DFT results

Within rev-vdW-DF2, SiH3SiHSiH3(ads) on C54-TiSi2(111) (Si-term., 17.6 Ti/nm² preadsorbed) (surface cell area 1.36 nm²) (remark: an adsorbed state may be short-lived) is found to have a shortest Si–Ti bond length between adsorbate and surface of 2.55 Å, a shortest H–Ti bond length between adsorbate and surface of 1.92 Å, a longest Si-H bond length in the adsorbate of 1.71 Å and a d_max(Si-Si) within the adsorbate of 2.38 Å.